First-principles data

crystal & symmetry & case & theory & remark & result \\
\hline
bare Cu(111) & - & recoil ejection of Cu from the surface, kick along the outward normal to the Cu atom, which has 9 Cu-Cu bonds to the surface and is outermost, 0.66 nm² cell at 0 K, one trajectory after a recoil of 5.187 eV & r2SCAN molecular dynamics & may be off, as the trajectory didn't conserve energy well & kinetic energy of the Cu along the normal (at 14.41 fs) 4.85 eV; kinetic energy of the Cu along the normal (at 26.34 fs) 4.36 eV; kinetic energy of the Cu along the normal (at 41.77 fs) 3.57 eV; kinetic energy of the Cu along the normal (at 59.2 fs) 2.63 eV; kinetic energy of the Cu along the normal (at 76.1 fs) 1.93 eV; kinetic energy of the Cu along the normal (at 100.71 fs) 1.21 eV \\
InGaZnO$_{4}$ with an amorphous structure & - & O atom (bonded to 1 In, 1 Ga and 1 Zn; 3.01 Å from the defect) at an O vacancy (charge 0; the missing O was bonded to 3 In and 1 Ga; nearest metals Ga at 1.4 Å, In at 1.9 Å, In at 2.2 Å, In at 2.6 Å and Ga at 3.4 Å) & LAK on r2SCAN geometries & such values missed their lab check; a learned potential made the glass & quadrupole coupling C_Q of ¹⁷O 5.57 MHz \\
bare Co(0001) & - & Cl atom (in Cl2Si; bonded to Si, and to Co of the surface) of reacted SiHCl3 (split into Cl2Si (on Co), H (on Co) and Cl (on Co)), coverage 1.19 per nm² & r2SCAN ΔSCF on r2SCAN+rVV10 geometries & not checked against measurements; other products may be lower & core-level Cl 2p3/2 binding-energy shift (relative to Cl bonded to Si in gaseous SiHCl3, after adding the adsorbate-free surface's work function) -2.77 eV; initial-state part of the Cl 2p3/2 shift (relative to Cl bonded to Si in gaseous SiHCl3, after adding the adsorbate-free surface's work function) 0.26 eV; final-state (screening) part of the Cl 2p3/2 shift (relative to Cl bonded to Si in gaseous SiHCl3, after adding the adsorbate-free surface's work function) -3.03 eV \\
gas-phase reaction SbCl2(OEt) → SbCl2 + OEt & - & - & a collision-limit estimate on r2SCAN-D4//PBE0-D3(BJ) & not checked against measurements & log10 of an upper bound on the high-pressure rate constant in s⁻¹ (200 °C) -11.9; log10 of an upper bound on the high-pressure rate constant in s⁻¹ (300 °C) -6.4; log10 of an upper bound on the high-pressure rate constant in s⁻¹ (400 °C) -2.5 \\
WO3 & P21/c & interstitial Cl & HSE06 & - & distance from the Cl atom to its nearest neighbour, O (charge +3) 1.58 Å; distance from the Cl atom to its nearest neighbour, O (charge +1) 1.64 Å; distance from the Cl atom to its nearest neighbour, W (charge -1) 2.36 Å \\
Ti_2 on fully CH$_{3}$-terminated Si(111) (one CH$_{3}$ on each top Si atom) & - & lowest form found, unreacted with the surface & PBEsol & the same calculation in r2SCAN+rVV10 missed its lab check; may include a change of the surface itself; an atom lies within the surface; rests on an intact structure that is metastable against reacting with the surface; the flat form isn't level & energy per atom relative to the bulk metal 2.86 eV; binding energy per atom against free atoms (positive if bound) 2.97 eV \\
a-TiO$_{2}$ with an OH site density of 4.1 sites/nm² & - & reaction O-[C3H9Si]* + MoCl5 → O-MoCl4* + [C3H9Si]Cl at a full inhibitor layer of (dimethylamino)trimethylsilane (bound by SiMe3(NMe2) + H* → SiC3H9* + C2H7N; 3.4 per nm²), less one molecule per cell,, 1.46 nm² cell & r2SCAN+rVV10 & not checked against measurements; one patch of a glass that a learned potential made & reaction energy (from the separated reactants to the adsorbed products) -1.21 eV \\
cubic aluminum antimonide (AlSb) & F$\bar{4}$3m & full 60° dislocation, Burgers vector 1/2⟨110⟩, line along ⟨110⟩, glide plane (111), core structure: glide set, with a 5/7 ring and a single period, dipole array with cores 21 Å apart & r²SCAN & the same calculation in HSE06 missed its lab check & highest filled level above the bulk valence band (over both cores, with a bulk gap of 1.52 eV) 0.23 eV; lowest empty level above the bulk valence band (over both cores, with a bulk gap of 1.52 eV) 0.94 eV \\